| crystal | symmetry | theory | result |
|---|---|---|---|
| MnCo3Ge2 | P-3m1 | r2SCAN | shear modulus 87 GPa; Young's modulus 228 GPa |
| YPt2B2C | I4/mmm | r2SCAN | formation energy -0.70 eV per atom |